Calculated properties

At the the RPA on the volume (on r²SCAN's orbitals) level, Ba2NiThO6 in Fm-3m shows a volume by the RPA of 14.51 Å³ per atom.
According to the RPA on the volume (on r²SCAN's orbitals), orthorhombic CsRb<sub>2</sub>TlAt<sub>4</sub> in Pmm2, No. 25 has a volume by the RPA of 47.18 Å³ per atom.
According to the RPA on the volume (on r²SCAN's orbitals), MgCN2 in R-3m has a volume by the RPA of 10.86 Å³ per atom.
According to the RPA on the volume (on r²SCAN's orbitals), LaAl4 in I4/mmm has a volume by the RPA of 21.21 Å³ per atom.